Calculated properties

With transition-state theory on optB88-vdW//r²SCAN+rVV10 (no better than guessing on published processes), we obtain for the initial uptake of bis(ethylcyclopentadienyl)ruthenium after the inhibitor CF3COOH (100 Pa; a layer with a one-molecule gap in each cell wherever it stays) on clean Ru(0001) vs. SiOCH modelled as methylated a-SiO₂ with 2.8 Si-CH₃/nm² and 1.4 OH/nm² (P_prec = 10 Pa) (remark: r2SCAN+rVV10 missed its lab check on sticking probabilities; first steps on ideal surfaces, not a film's selectivity; one patch of a glass that a learned potential made; the limits are for a further step that takes 1 s or no time; the slab may have a lower form; this approach missed its lab check on selectivity) a lower bound on log10(r_uptake on Ru(0001) / r_uptake on SiOCH) at 150 °C of -0.9 and an upper limit of log10 of the uptake rate on Ru(0001) over that on SiOCH at 150 °C of 2.8.